compound; case; functional; result
the intermediate in the aqueous oxidation of the Si-H bond of SiH(GeH3)(OH)-H (a cluster model of SiGe) by H2O2; "3 further explicit waters, etchant at 1 mol/L, multistep oxidation; at this point: adduct"; ωB97M-V/SMD//B3LYP-D4; "Si-H Wiberg bond order (bond to the leaving group) 0.89; intrinsic atomic orbital charge on the central Si 0.92 e; intrinsic atomic orbital charge on the leaving H -0.20 e"
second transition state in the aqueous cleavage of the Si-H bond of SiH2(SiH3)-H (a cluster model of silicon) by F⁻ with NH4⁺; "3 further explicit waters, etchant at 1 mol/L, its parts already together, associative path; at this point: Si-H breaks and H transfer"; ωB97M-V/SMD//B3LYP-D4; "Si-H Wiberg bond order (bond to the leaving group) 0.26; intrinsic atomic orbital charge on the central Si 0.77 e; intrinsic atomic orbital charge on the leaving H -0.23 e"
second transition state in the aqueous cleavage of the Si-H bond of SiF3-H by HF2⁻ with NH4⁺; "3 further explicit waters, etchant at 1 mol/L, its parts already together, associative path; at this point: Si-F forms"; ωB97M-V/SMD//B3LYP-D4; "Si-H Wiberg bond order (bond to the leaving group) 0.82; intrinsic atomic orbital charge on the central Si 1.78 e; intrinsic atomic orbital charge on the leaving H -0.24 e; Si-F Wiberg bond order (forming bond) 0.06"
intermediate in the aqueous cleavage of the Si-H bond of SiH(SiH3)2-H (a cluster model of silicon) by HF; "6 further explicit waters, etchant at 1 mol/L, associative path; at this point: adduct"; ωB97M-V/SMD//B3LYP-D4; "Si-H Wiberg bond order (bond to the leaving group) 0.70; intrinsic atomic orbital charge on the central Si 0.43 e; intrinsic atomic orbital charge on the leaving H -0.29 e; Si-F Wiberg bond order (new bond) 0.28"
transition state in the aqueous oxidation of the Si-H bond of SiH2(SiH3)-H (a cluster model of silicon) by peracetic acid with HF; "3 further explicit waters, etchant at 1 mol/L, its parts already together, one-step oxidation; at this point: Si-O forms, H-O forms, Si-H breaks, O-O breaks and H transfer"; ωB97M-V/SMD//B3LYP-D4; "Si-H Wiberg bond order (bond to the leaving group) 0.67; intrinsic atomic orbital charge on the central Si 0.61 e; intrinsic atomic orbital charge on the leaving H -0.12 e; Si-O Wiberg bond order (forming bond) 0.43"
intermediate in the aqueous cleavage of the Si-H bond of SiH(SiH3)(OH)-H (a cluster model of silicon) by F⁻; "3 further explicit waters, etchant at 1 mol/L, associative path; at this point: adduct"; ωB97M-V/SMD//B3LYP-D4; "Si-H Wiberg bond order (bond to the leaving group) 0.90; intrinsic atomic orbital charge on the central Si 0.91 e; intrinsic atomic orbital charge on the leaving H -0.20 e; Si-F Wiberg bond order (new bond) 0.34"